When a 5-atom Pt cluster on Co(0001) (lowest flat-lying form) is calculated with RPBE, the shortest Pt-Pt bond length in the cluster is 2.67 Å, the nearest-neighbor distance to a surface Co atom is 2.46 Å, the Bader charge transfer from the cluster to the support (positive when the cluster loses electrons) is -1.62 e, the sum of the Hirshfeld spin moments of the cluster atoms is 2.4 μ_B and the cluster adhesion energy referenced to the unrelaxed gas-phase cluster in its supported shape (positive means bound) is 11.26 eV.

We ran r²SCAN+rVV10 on Pt_4 cluster on the clean W-terminated WC(0001) surface (energetically preferred 3D or upright adsorption geometry) and found that its shortest Pt-Pt bond length in the cluster is 2.59 Å, its nearest-neighbor distance to a surface W atom is 2.57 Å, its Bader charge transfer from the cluster to the support (positive when the cluster loses electrons) is -2.31 e, its sum of the Hirshfeld spin moments of the cluster atoms is 0.0 μ_B and its cluster adhesion energy referenced to the unrelaxed gas-phase cluster in its supported shape (positive means bound) is 15.73 eV.

We ran GGA-PBEsol on a 5-atom Pt cluster on bare β-Mo2N(001) (lowest heaped or upright form) and found that its shortest Pt-Pt bond length in the cluster is 2.54 Å, its nearest-neighbor distance to a surface N atom is 1.98 Å, its Bader charge transfer from the cluster to the support (positive when the cluster loses electrons) is -2.31 e, its sum of the Hirshfeld spin moments of the cluster atoms is 0.0 μ_B and its cluster adhesion energy referenced to the unrelaxed gas-phase cluster in its supported shape (positive means bound) is 17.10 eV.

We ran r²SCAN+rVV10 on Pt4 cluster adsorbed on the clean (-111) surface of monoclinic HfO2 (energetically preferred flat adsorption geometry) and found that its shortest Pt-Pt bond length in the cluster is 2.43 Å, its nearest-neighbor distance to a surface O atom is 1.98 Å, its Bader charge transfer from the cluster to the support (positive when the cluster loses electrons) is -0.23 e, its sum of the Hirshfeld spin moments of the cluster atoms is 1.8 μ_B and its cluster adhesion energy referenced to the unrelaxed gas-phase cluster in its supported shape (positive means bound) is 6.49 eV.

When a cluster of 2 Pt atoms on TiN(111) where the next N layer is replaced in full by F (minimum-energy geometry found, adsorbate–surface reaction allowed) is calculated with r²SCAN+rVV10 (remark: may include a change of the surface itself; it reacts with the surface, and a lower structure may well be missing; an idealized termination), the shortest Pt-Pt bond length in the cluster is 2.59 Å, the nearest-neighbor distance to a surface Ti atom is 2.19 Å, the Bader charge transfer from the cluster to the support (positive when the cluster loses electrons) is -1.53 e, the sum of the Hirshfeld spin moments of the cluster atoms is 0.0 μ_B and the cluster adhesion energy referenced to the unrelaxed gas-phase cluster in its supported shape (positive means bound) is 5.94 eV.

We ran r²SCAN+rVV10 on a cluster of 5 Pt atoms on pristine, unpassivated wurtzite ZnO(10-10) (energetically preferred flat adsorption geometry) (remark: the flat form isn't level) and found that its shortest Pt-Pt bond length in the cluster is 2.49 Å, its nearest-neighbor distance to a surface O atom is 2.06 Å, its Bader charge transfer from the cluster to the support (positive when the cluster loses electrons) is -0.10 e, its sum of the Hirshfeld spin moments of the cluster atoms is 0.0 μ_B and its cluster adhesion energy referenced to the unrelaxed gas-phase cluster in its supported shape (positive means bound) is 7.60 eV.

When the Pt_3 cluster on a 1T-SnS2 monolayer (minimum-energy geometry found, adsorbate–surface reaction allowed) is calculated with r²SCAN+rVV10 (remark: it reacts with the surface, and a lower structure may well be missing), the shortest Pt-Pt bond length in the cluster is 2.63 Å, the nearest-neighbor distance to a surface S atom is 2.39 Å, the Bader charge transfer from the cluster to the support (positive when the cluster loses electrons) is 0.02 e, the sum of the Hirshfeld spin moments of the cluster atoms is 0.0 μ_B and the cluster adhesion energy referenced to the unrelaxed gas-phase cluster in its supported shape (positive means bound) is 10.08 eV.

We ran r²SCAN+rVV10 on a 4-atom platinum nucleus on the surface of monolayer WS2 (energetically preferred 3D or upright adsorption geometry) and found that its shortest Pt-Pt bond length in the cluster is 2.55 Å, its nearest-neighbor distance to a surface S atom is 2.18 Å, its Bader charge transfer from the cluster to the support (positive when the cluster loses electrons) is -0.04 e, its sum of the Hirshfeld spin moments of the cluster atoms is 1.7 μ_B and its cluster adhesion energy referenced to the unrelaxed gas-phase cluster in its supported shape (positive means bound) is 4.78 eV.